Calculated properties

Within r2SCAN, CoOsP7Si (#7) is found to have a density of 5.43 g/cm³, an energy above competing phases of 95 meV/atom and a cohesive energy of 4.49 eV/atom.
Cs2PtSn3 (P-62m) was studied in r2SCAN+rVV10, where its density equals 5.78 g/cm³, its energy above competing phases equals 147 meV/atom, its cohesive energy equals 3.37 eV/atom and its states at Fermi level equals 0.41 per eV per atom.
CuGdHg6S8Se8Zn8 (#8) was studied in r2SCAN+rVV10, where its density equals 6.22 g/cm³, its energy above competing phases equals 107 meV/atom and its cohesive energy equals 2.93 eV/atom.
Ba14GdKNi16O32 (#6) was studied in r2SCAN+U, where its volume equals 15.6 Å³ per atom.
Within r2SCAN+U, CdNiPt3O8 (cadmium nickel platinum oxide) (#166) is found to have a magnetic moment of 0.00 μB per atom.
The (0 1 0) facet of CsSrRu4As4 (cesium strontium ruthenium arsenide) (#65) was studied in r2SCAN, where its surface energy equals 0.45 J/m².
Cs2MgTe2 (cesium magnesium telluride) (#58) was studied in r2SCAN+rVV10, where its magnetic moment equals 0.00 μB per atom.
the CuAu-ordered AsGa2Sb(1 0 0) surface (#115) was studied in r2SCAN+rVV10, where its surface energy equals 0.72 J/m².
Al16Pb7PdS16Se16 (#3) was studied in HSEsol, where its computed band gap equals 1.90 eV.
Within r2SCAN, Fe3Pt4Al (P4/mmm) is found to have a formation energy of -0.52 eV per atom.
Within r2SCAN, the (21-31) surface of ScPb2 (P6222) is found to have a surface energy of 0.63 J/m².
Mg6NiFeO8 (magnesium nickel iron oxide) (#139) was studied in r2SCANh, where its computed band gap equals 2.22 eV.